1. CaBi2O6 (space group #162), (11-20) slab, film thickness 8.3 Å: DFT-PBEsol E_vac − E_VBM 7.15 eV
2. CuPdBiSe3 (space group P212121), (001) surface, 6.7 Å film: DFT-PBEsol E_vac − E_VBM 5.23 eV
3. SrLaAgSe3 (space group #11), (0 0 1) slab, film thickness 9.7 Å: HISS+SOC E_vac − E_VBM 5.57 eV
4. LiSrBi (space group #129), (1 0 0) slab, film thickness 12.0 Å: PBEsol+D3 E_vac − E_VBM 3.48 eV
5. CaZnAsH (space group #166), (11-20) slab, film thickness 8.2 Å: DFT-r2SCAN E_vac − E_VBM 4.29 eV
6. InAlPSb (space group P3m1), (11-20) surface, 8.5 Å film: DFT-r2SCAN E_vac − E_VBM 5.37 eV
7. ilmenite-type ZnSnO3 (space group R-3), (10-11) surface, 17.5 Å film: DFT-PBEsol E_vac − E_VBM 6.79 eV
8. LiZnCl3 (space group #12), sheet, 1L: r2SCAN+D3(BJ) E_vac − E_VBM 8.25 eV
9. YHBrI (space group P-3m1), sheet, 2 layers: DFT (LDA) E_vac − E_VBM 6.36 eV
10. Pb5HgTe6 (space group #12), (0 1 0) slab, film thickness 20.3 Å: DFT (LDA) E_vac − E_VBM 4.86 eV
11. ZnTe (space group #166), sheet, 1L: rSCAN E_vac − E_VBM 5.38 eV [measured: ZnTe (cubic): ionisation energy = 5.76 eV (298 K, photoelectric threshold)]
12. Cd4ZnSeTe4 (space group #8), (0 1 0) slab, film thickness 6.7 Å: MS0 E_vac − E_VBM 5.45 eV